Calculated properties

According to r²SCAN+rVV10, La3Pd3Sb4 [I-43d, no. 220] has a volume of 25.0 A^3/atom.

At the revTPSS level, the point defect H_{i} in NbGeAs [P4/nmm, no. 129] shows a change in total magnetic moment of the cell on adding one H atom of 0.00 Bohr magnetons.

According to r2SCAN, LaGa4Ge2 [C2, no. 5] has a total magnetic moment per atom of 0.00 μB per atom.

According to MS2, Cs18Ti4O17 [P-1] has a ΔH_f of -2.00 eV per atom.

According to r²SCAN+rVV10, Ge(SO4)(SeO3) [P-3] has a total magnetic moment per atom of 0.00 μB per atom.

At the r²SCAN+rVV10 level, LiMgZn12AlGeF32 [P1] shows an energy of the self-trapped hole level above the valence band maximum of 3.43 eV and an E_ST (hole) of 1.80 eV.

At the r²SCAN+rVV10 level, the (212) facet of Ba2InBi2F [P212121, no. 19] (remark: may be polar) shows a surface energy γ of 0.62 J m⁻².

At the PBEsol level, KSr2LaGe2Se2S6 [P21/m] shows a ΔH_f of -1.34 eV per atom.